Computed values

Calculations on trigonal O9 Se1 Te2 (P-3m1, no. 164) (external pressure of 8 GPa) with PBE yield a volume of 12.8 A^3/atom. Calculations on trigonal Mo1 Nb1 S2 Se2 (P3m1, no. 156) with PBE+D3(BJ) yield a volume of 19.1 A^3/atom.